| Formula | Case | Theory | Remark | Relative energy of the final state, neutral site plus free H atom as reference [eV] |
|---|---|---|---|---|
| V_O near the interface of HfO2/SiO2 on Si0.75Ge0.25(001) pseudomorphically strained to Si | 2.6 Å into the amorphous SiO2 from interface 1, the upper (001) face of Si0.75Ge0.25 against SiO2, total charge 0, reaction: among the atoms of Si-Si + a free H atom, a step that breaks Si-H and forms Si-Si and Si-H | HISS | one path at one site in one model; not checked against measurements | -2.80 |